Calculated properties

formula, symmetry, system, observed, method, remark, result
D022 TiAl3, I4/mmm, -, -, r2SCAN+rVV10, -, DOS within ~0.2 eV of EF 0.406 states/eV per atom; mean magnitude of the group velocity on the Fermi surface 4.987 10⁵ m/s
PdNiGe2, Pmn2_1, -, -, GGA-PBEsol, -, DOS within ~0.2 eV of EF 0.263 states/eV per atom
TaS2, -, "sheet, +1.5% biaxial strain in its plane", -, PBEsol+SOC, -, DOS within ~0.2 eV of EF 0.533 states/eV per atom
TiC, Fm-3m, in the unit cell of TiN, "unstrained TiC (Fm-3m): shear modulus 186 GPa (single crystal, 298 K, carbon-deficient, C/Ti 0.91), Young's modulus 462 GPa (5% porosity), C11 514.5 GPa, C12 110 GPa (single crystal), C44 177 GPa (single crystal)", r²SCAN, -, DOS within ~0.2 eV of EF 0.126 states/eV per atom; shear modulus (VRH average) 224.9 GPa; VRH-averaged elastic modulus E 552.9 GPa; elastic constant C11 699.3 GPa; elastic constant C12 160.3 GPa; elastic constant C44 199.3 GPa
Ag3In4, I4/mmm, -0.75% uniaxial deformation along [001], -, GGA-PBEsol, -, DOS within ~0.2 eV of EF 0.328 states/eV per atom
HfPdSe4, P2/m, "+3% biaxial strain in (100), no Poisson relaxation", -, rev-vdW-DF2, doubtful, DOS within ~0.2 eV of EF 0.254 states/eV per atom
Nb, Fm-3m, -, -, LDA, -, DOS within ~0.2 eV of EF 1.556 states/eV per atom; mean magnitude of the group velocity on the Fermi surface 4.928 10⁵ m/s
ZrV2W3, Cmmm, in the unit cell of TaV2W3, -, LDA (VWN), -, DOS within ~0.2 eV of EF 0.862 states/eV per atom
ordered Hf0.5Ti0.5NbC2, C2/m, "-1.5% biaxial strain in (100), no Poisson relaxation", -, LDA, -, DOS within ~0.2 eV of EF 0.308 states/eV per atom; elastic strain energy 11.48 meV atom⁻¹; half-trace of the in-plane stress tensor (compression negative) -11.68 GPa
ZrVN2, P-3m1, under biaxial strain of -3% in the (0001) plane, -, GGA-PBE, -, DOS within ~0.2 eV of EF 0.605 states/eV per atom; mean magnitude of the group velocity on the Fermi surface 3.564 10⁵ m/s
Ni4AgCuSn2, Pm, +4.5% shear strain between [001] and [010], -, PW91, -, DOS within ~0.2 eV of EF 0.589 states/eV per atom
C15 Laves phase BaPd2, -, under biaxial strain of +2.4% in the (001) plane, -, RPBE, doubtful, DOS within ~0.2 eV of EF 0.253 states/eV per atom